Computed values

r2SCAN meta-GGA run on LuAsO4 in I41/amd, (101) surface, terminated by Lu over 2 O, from the bulk band edges finished: electron affinity = 1.65 eV
HSE06 hybrid DFT run on Ba3Si6O12N2 in P-3, (11-21) surface, ending in N over SiO, from the bulk band edges finished: electron affinity = 1.24 eV
r2SCAN+U run on BaZnMnF6 in P312, (10-10) surface, terminated by 2 F over Mn, from the bulk band edges finished: electron affinity = 2.29 eV
HSE06 hybrid DFT run on Ba3Mn2IrO9 in R-3m, (10-11) surface, terminated by Ba over O, from the bulk band edges finished: electron affinity = 2.99 eV
HSE06 hybrid DFT run on ordered Ga0.5Al0.5Sb in P-4m2, (112) surface, terminated by GaAlSb2 over GaAlSb2, from the bulk band edges finished: electron affinity = 3.91 eV
HSE06 hybrid DFT run on Y6RuI10 in P-1, (001) surface, ending in I over I and I, from the bulk band edges finished: electron affinity = 3.63 eV
HSE06 hybrid DFT run on Ag2Ni2TeO6 in C2/m, (001) surface, terminated by half a plane of Ag over 3 O, from the bulk band edges finished: electron affinity = 2.34 eV
r2SCAN+U+rVV10 run on O1-NiO2, (0001) surface, terminated by O over Ni, from the bulk band edges finished: electron affinity = 7.24 eV
HSE06 hybrid DFT run on Yb(H2PO2)3 in C2/m, (100) surface, terminated by H over 2 H, H and P, from the bulk band edges finished: electron affinity = 2.35 eV
HSE06 hybrid DFT run on Mg2HgSe3 in Cc, (101) surface, terminated by Mg2HgSe3 over Mg2HgSe3, from the bulk band edges finished: electron affinity = 4.26 eV
HSE06 hybrid DFT run on SrCaZnAsP in Cmc21, (010) surface, terminated by Sr over As, from the bulk band edges finished: electron affinity = 1.61 eV
r2SCAN+rVV10 run on Cu4HfTe4 in I-42m, (112) surface, ending in Cu over 2 Cu, Cu and 3 Te, from the bulk band edges finished: electron affinity = 3.64 eV
HSE06 hybrid DFT run on TlErS2 in R-3m, (10-110) surface, terminated by S over TlEr, from the bulk band edges (remark: 4f levels left out) finished: electron affinity = 2.99 eV
r2SCAN meta-GGA run on La2O2Se in P-3m1, (10-10) surface, terminated by half a plane of Se over LaO, from the bulk band edges finished: electron affinity = 2.78 eV
HSE06 hybrid DFT run on huntite-type LaSc3(BO3)4, (10-11) surface, terminated by O over O and B, from the bulk band edges finished: electron affinity = 1.24 eV
r2SCAN meta-GGA run on DyAgSe2 in P212121, (001) surface, terminated by Se over DyAg, Se and Se, from the bulk band edges (remark: 4f levels left out) finished: electron affinity = 4.46 eV
r2SCAN meta-GGA run on Li2AgSb in F-43m, (110) surface, terminated by Li2AgSb over Li2AgSb, from the bulk band edges finished: electron affinity = 3.07 eV
r2SCAN meta-GGA run on 2-MnP4 in P-1, (10-1) surface, ending in P over P and Mn, from the bulk band edges finished: electron affinity = 4.68 eV
HSE06 hybrid DFT run on La2MgRuO6 in R-3, (10-11) surface, terminated by Mg over O, from the bulk band edges finished: electron affinity = 1.12 eV
r2SCAN+U run on AlCrSbO6 in P42nm, (100) surface, terminated by 3 O over AlCrSb, from the bulk band edges finished: electron affinity = 7.28 eV
r2SCAN meta-GGA run on Sr6GaN5 in P63/mcm, (0001) surface, terminated by half a plane of Sr over GaN3, from the bulk band edges (remark: The ionisation energy lies outside the usual range, so it may be wrong) finished: electron affinity = 0.93 eV
HSE06 hybrid DFT run on AgMg2GaTe4 in I-42m, (101) surface, terminated by half a plane of Ag over Te, from the bulk band edges finished: electron affinity = 3.58 eV
HSE06 hybrid DFT run on Ca5Te3O14 in Cmce, (110) surface, terminated by O over O and 2 O, from the bulk band edges finished: electron affinity = 5.20 eV
HSE06 hybrid DFT run on BaZn3(BO3)2F2 in P-3, (0001) surface, ending in F over Ba, from the bulk band edges finished: electron affinity = 0.88 eV